First-principles data

Within HSE06 hybrid DFT, Be2AlPN4 (Pmn21) is found to have a calculated band gap of 6.50 eV.

Within r2SCAN+rVV10, KTi3Te6 (P-31m) (remark: the magnetic order is undecided) is found to have a net magnetic moment of 0.12 μB/atom.

Within Boltzmann equation in the hybrid HSE06, Ag4CdP12 (P21/c) (temperature: 300) is found to have a mean width of the phonons, as a share of their frequency, at 300 K by the Boltzmann equation in HSE06 of 3.50 %.

Within HSE06 hybrid DFT, Be2PN3 (Cmc21) is found to have a volume of 7.8 Å³/atom.